Computed values

With r²SCAN+rVV10, we obtain for Tl3Pm2ErTe6 (space group C2/m) an average Bader volume per Tl atom of 32.0 Å3, an average Bader volume per Pm atom of 20.8 Å3, an average Bader volume per Er atom of 17.2 Å3 and an average Bader volume per Te atom of 43.8 Å3. With r2SCAN, we obtain for Mg4Ag2Ga3 (space group C2/m) an absorption cross section per unit volume of a small sphere in water from 400 to 700 nm of 7.6 μm²/μm³ and an absorption cross section per unit volume of a small sphere in water from 700 to 1350 nm of 2.4 μm²/μm³.